- melt-quenched amorphous InGaZnO4 (quench rate 3 K/ps), O atom (bonded to 1 In and 2 Zn at 1.87 to 2.07 Å), quenched, defect-free, sample ID 1: LAK on r²SCAN geometries (remark: such values missed their lab check; a learned potential made the glass) ¹⁷O NMR quadrupolar coupling parameter C_Q 3.14 MHz